{"formula": "palmierite-type Sr3V2O8", "xc": "r2SCAN+D3(BJ)-ATM", "lowest zone-center optical phonon frequency (negative if imaginary) [cm-1]": -65.80, "mean clamped-ion dielectric constant": 3.610, "n_avg (long-wavelength limit, mean over directions)": 1.900, "Δn (n_e − n_o)": 0.012}
{"formula": "ScAl5N6", "sg": "P31m", "xc": "PBEsol", "elastic stiffness coefficient c33 [GPa]": 276.8, "elastic stiffness coefficient c44 [GPa]": 102.1, "VRH Poisson's ratio": 0.283, "polycrystalline longitudinal sound velocity [km s⁻¹]": 9.796, "shear sound speed (polycrystalline) [km s⁻¹]": 5.385, "θ_D from the mean sound velocity [K]": 803.5}
{"formula": "In2GaSb3", "sg": "No. 36", "xc": "HSEsol", "calculated E_gap [eV]": 0.2}
{"formula": "In4GaAlN6", "sg": "No. 156", "xc": "PET-OMAD-S+D3(BJ) (machine-learned potential)", "elastic stiffness coefficient c44 [GPa]": 49.92, "VRH Poisson's ratio": 0.327, "empirical-model Hv [GPa]": 8.976, "polycrystalline longitudinal sound velocity [km s⁻¹]": 5.983, "shear sound speed (polycrystalline) [km s⁻¹]": 3.033, "θ_D from the mean sound velocity [K]": 422.9}
{"formula": "Sn3Si3GeC3", "sg": "No. 8", "xc": "PBEsol", "electronic density of states near the Fermi level (within about 0.4 eV) [states/eV per atom]": 0.189, "highest zone-center phonon frequency of the computed cell [cm-1]": 754.6}
{"formula": "B3N2P", "sg": "No. 155", "xc": "rev-vdW-DF2", "remark": "without LO-TO splitting", "highest-frequency Γ mode without LO–TO splitting [cm-1]": 1227}
{"formula": "LaZn3Si", "sg": "Fmm2", "xc": "PBEsol", "electronic density of states near the Fermi level (within about 0.4 eV) [states/eV per atom]": 0.292}
{"formula": "ZrGaAl2", "sg": "No. 139", "case": "under an applied pressure of 5 GPa", "xc": "SCAN", "electronic density of states near the Fermi level (within about 0.2 eV) [states/eV per atom]": 0.290, "average band velocity magnitude at E_F [10⁵ m/s]": 7.117}
{"formula": "Rb3AuCl2", "sg": "I4/mmm", "xc": "PBEsol", "θ_D from the mean sound velocity [K]": 133.6}
{"formula": "Rb2NaIrF6", "sg": "Fm-3m", "xc": "HSE06", "calculated minimum direct energy gap [eV]": 4.512}
{"formula": "FrCsAgGaCl6", "sg": "No. 216", "case": "at the lattice parameters of FrCsAgInCl6", "xc": "N12-SX", "calculated minimum direct energy gap [eV]": 2.353}
{"formula": "RbIrS2", "sg": "No. 166", "xc": "MACE-MPA-0+D3(BJ) (machine-learned potential)", "lowest zone-center optical phonon frequency (negative if imaginary) [cm-1]": 75.91}